Simulation summary

ZnInAsTe (Pmm2) was studied in r2SCAN+rVV10, where its volume equals 28.2 Å³ per atom. Ba₂Mg₁₅Al₂ (R3̄m) was studied in DFT (r2SCAN), where its volume equals 25.6 Å³ per atom.